Calculated properties

Co2STe (space group P-4m2); r²SCAN; E_form -0.13 eV/atom
Bi2Li2O2SSe (space group P4mm); r2SCAN+D3(BJ); E_form -1.26 eV/atom
FeRuSiZr (space group F-43m); SevenNet-0 (machine-learned potential); E_form -0.55 eV/atom
Al2CuW (space group I4/mmm); RPA@r2SCAN; E_form 0.03 eV/atom
BaCl5La (space group C2/c); HSE; E_form -2.69 eV/atom
Ir2MoTa (space group Cmmm); optB88-vdW (remark: doubtful: it includes the strain energy of another functional's geometry); E_form -0.46 eV/atom
B2NP (space group P3m1); optB88-vdW; E_form -0.46 eV/atom
NbTiFe (space group Imma); r²SCAN (remark: doubtful); E_form -0.04 eV/atom
PtSn2Te6 (space group P-3m1); r2SCAN+rVV10; E_form -0.25 eV/atom
Li2RbSb (space group R3m); HSE (remark: doubtful: it includes the strain energy of another functional's geometry); E_form -0.62 eV/atom
Al2Ga2InP5 (space group Imm2); GGA-PBEsol; E_form -0.42 eV/atom
MgO6Ta2 (space group C2/m); r²SCAN; E_form -3.05 eV/atom
In2SSe2 (space group Cm); SevenNet-0 (machine-learned potential); E_form -0.53 eV/atom
Pb5Ge4Si3 (space group P3m1); rev-vdW-DF2 (remark: doubtful: it includes the strain energy of another functional's geometry); E_form 0.36 eV/atom
Cd2Pb2STe3 (space group P3m1); r²SCAN; E_form -0.48 eV/atom
CoIn4 (space group Pm-3m); HSE (remark: doubtful: it includes the strain energy of another functional's geometry); E_form 0.15 eV/atom
Lu2HfIr3Co3In3 (space group Imm2); HSE (remark: not the ground state); E_form -0.62 eV/atom
CuK4O2RbS (space group P4/mmm); MACE-MPA-0 (machine-learned potential); E_form -1.11 eV/atom
ScBiS (space group P4/nmm); PBEsol+SOC (remark: doubtful: it includes the strain energy of another functional's geometry); E_form -0.92 eV/atom
Cu4Ni2PtRh (space group Fmm2); r²SCAN; E_form 0.00 eV/atom
Ba6In2ON (space group Fm-3m); r²SCAN; E_form -0.97 eV/atom
B2 CoGa; HSE; E_form -0.07 eV/atom [experiment: formation enthalpy = -71 kJ/mol (B2)]
Rh9Ta2Zr (space group P-3m1); GGA-PBEsol; E_form -0.65 eV/atom
BaMgLa2O5 (space group Immm); r²SCAN; E_form -3.31 eV/atom